Simulation summary

## Sb4AsPS4 in Cm
r2SCAN+SOC results
remark: doubtful: it includes the strain energy of another functional's geometry
energy of mixing from Sb2AsS2 and Sb2PS2 in the C2/m structure: 3.816 meV/atom